{"formula": "NiIn2", "sg": "P-3m1", "xc": "DFT-r2SCAN", "volume [Å³/atom]": 19.2}